First-principles data

Si(001)/SiO2 interface, model 3, Si dangling bond (backed by three Si, a centre of the Pb family) near the interface, 0.9 Å into the Si from interface 1, total charge 0, reaction: Si-H + HF → Si-F + H2
functional: r²SCAN + harmonic transition-state theory
remark: one path at one site in one model; only H's modes are counted; no tunnelling; not checked against measurements
kinetic isotope effect on the forward rate, hydrogen over deuterium (at 125 °C): 3.4
kinetic isotope effect on the forward rate, hydrogen over deuterium (at 400 °C): 2.3